Computed values

* Ti(C6H6) adsorbed on Si-terminated C54-TiSi2(111) precovered with 17.6 Si per nm², 1.82 nm² cell: rev-vdW-DF2 (remark: the surface itself rearranges; the layer rearranges into a lower form than its reference; an adsorbed state may be short-lived; the layer is metastable) closest Ti(ads)–Si(surf) contact 2.49 angstrom, max. Ti-C bond length (adsorbate) 2.41 angstrom, largest C-C bond length inside the adsorbate 1.42 angstrom